First-principles data

| compound | space group | functional | result |
|---|---|---|---|
| Zn$_{4}$CO | P1 | r2SCAN | formation energy -0.4 eV per atom |
| CdZnGe$_{2}$As$_{4}$ | I-4 | r2SCAN | formation energy -0.2 eV per atom |
| (11-21) TbPtIn surface | P-62m | r2SCAN | surface energy 1.2 J/m² |
| (0001) TiC$_{8}$ surface | P6/mmm | r2SCAN | surface energy 0.7 J/m² |